DFT results

Q: What does DFT (r2SCAN) give for monoclinic Cd₄SSe₃ (Pm, monoclinic)?
A: The cell volume per atom is 28.0 Å³ per atom.

Task: estimate the DFT (LDA) result for triclinic SrAl₂Ga₂S₇ (P1̄, triclinic) (remark: doubtful: it includes the strain energy of another functional's geometry).
Answer: mixing energy relative to SrGa₄S₇ and SrAl₄S₇ in the C2/c structure 2.043 meV per atom

Task: estimate the DFT (PBEsol) result for Ga2Al2B3P7 (I-4m2).
Answer: C13 72.89 GPa, C33 215.2 GPa, C44 81.00 GPa, VRH Poisson's ratio 0.238, Vickers hardness (empirical model) 10.65 GPa and polycrystalline P-wave velocity 7.963 km/s

Task: estimate the WC result for cubic NiCuIn (F4̄3m, cubic) (on the lattice of NiAuIn).
Answer: calculated energy gap 0.00 eV

Q: What does DFT (LDA) give for In2Ga2BAs5 (I-4m2) (+4.5% uniaxial strain along [110], other dimensions held)?
A: The strain energy is 14.43 meV per atom and the uniaxial stress (+ tensile, − compressive) is 4.547 GPa.

Task: estimate the HSEsol result for hexagonal Si₅C (P6̄m2, hexagonal) (-2% uniaxial strain along [1-100]).
Answer: cell volume per atom 16.2 Å³ per atom

Task: estimate the r2SCAN+D3(BJ) result for orthorhombic ZnBiI (Cmcm, orthorhombic) (-0.8% uniaxial strain along [001]).
Answer: strain energy 0.289 meV per atom and uniaxial stress (+ tensile, − compressive) -0.324 GPa

Q: What does PBEsol+SOC give for tetragonal CuNi₂Co₃ (P4/mmm, tetragonal)?
A: The total magnetic moment per atom is 1.04 Bohr magnetons per atom.